Computed values

Calculations on CsRbZrO3 (space group C2/c) with r²SCAN yield a cell volume per atom of 21.5 Å3/atom.
Calculations on K3YPu2Se6 (space group C2/m) with r2SCAN+rVV10 shifted to the HSE06 gap yield a refractive index n for 589 nm light polarised normal to (001) of 2.15, a refractive index at 589 nm for light polarized along a of 2.36 and a RI at 589 nm (along b) of 2.40.
Calculations on Zn2As2O7 (space group C2/c) with r2SCAN shifted to the HSE06 gap yield a n (λ = 589 nm, E at 45° to c) of 1.79, a 589 nm refractive index along an indicatrix axis inclined at 35° to a of 1.82 and a RI at 589 nm (along b) of 1.83.
Calculations on IrCuGa3 (space group C2/m) with r²SCAN yield a Ga 4p electron count per atom (filled states) of 2.2 and a normalized first moment of the occupied Ga 4p projected density of states about EF of -4.16 eV.
With r2SCAN+rVV10, we obtain for Ba2Ti3S8 (space group C2/m) a pressure coefficient of the band gap dE_g/dP of -33.6 meV/GPa, a calculated derivative of the band gap with respect to ln V of 1.82 eV, a calculated hydrostatic deformation potential of the lowest direct gap (dE/d ln V) of 1.81 eV and a bulk modulus under hydrostatic loading of 54.1 GPa.
With r2SCAN+U+rVV10, we obtain for CsAgFe2Br8 (space group P-3) a mn* parallel to the (001) plane of 14 m0 and an electron effective mass along the c axis of 36 m0.
With r²SCAN, we obtain for Zr2GaSn (space group P21/m) an abs. cross section per particle volume (small sphere in water, 400–700 nm) of 14 μm²/μm³ and an abs. cross section per particle volume (small sphere in water, 700–1350 nm) of 5.7 μm²/μm³.
Calculations on Tl3CeBi2Se6 (space group C2/m) with r2SCAN+rVV10 yield a volume magnetization μ0M of 0.032 T.
Calculations on HfZrMnFe (space group F-43m) with r²SCAN yield a Fe 3d electron count per atom (filled states) of 6.8 and a normalized first moment of the occupied Fe 3d projected density of states about EF of -2.04 eV.
Calculations on C4H12Cl2PdS2 (space group P21/c) with r2SCAN+rVV10 yield an abs(CQ) for Cl of 37.6 MHz and a maximum chlorine nuclear quadrupole resonance (NQR) frequency of 18.9 MHz.
With HSE, we obtain for Cs2KCu2F7 (space group I4/mmm) a magnitude of the largest Cu magnetic moment within atomic spheres of 0.83 μ_B.
Calculations on LiB(OH)4 (space group Pbca) with r²SCAN yield a ratio of bulk to shear moduli (K/G) of 1.61, a longitudinal wave speed cL of 6.34 km s⁻¹, a transverse sound velocity of 3.70 km s⁻¹, an average sound velocity of 4.10 km s⁻¹, a Debye temperature (ΘD) of 621 K and a glass limit of κ_lat of 2.0 W/mK.